{"formula": "Ta6HfRu", "sg": "I4/mmm", "xc": "PBEsol+DMFT", "largest long-lived d-shell local moment in the paramagnetic state [μ_B]": 0.045, "maximum instantaneous local moment of a d shell [μ_B]": 1.537, "QP mass enhancement": 1.009}
{"formula": "Cu4Hg5Mn", "sg": "P4/mmm, No. 123", "case": "under biaxial strain of +1.2% in the (001) plane", "xc": "PBEsol+DMFT", "largest long-lived d-shell local moment in the paramagnetic state [μ_B]": 3.638, "maximum instantaneous local moment of a d shell [μ_B]": 3.728}
{"formula": "LuMoO4", "sg": "C2/c", "xc": "PBEsol+DMFT", "largest long-lived d-shell local moment in the paramagnetic state [μ_B]": 0.860, "maximum instantaneous local moment of a d shell [μ_B]": 1.640, "QP mass enhancement": 3.578}
{"formula": "Pd3Se5W", "sg": "R3, No. 146", "xc": "PBEsol+DMFT", "largest long-lived d-shell local moment in the paramagnetic state [μ_B]": 0.039, "maximum instantaneous local moment of a d shell [μ_B]": 0.824, "QP mass enhancement": 1.034}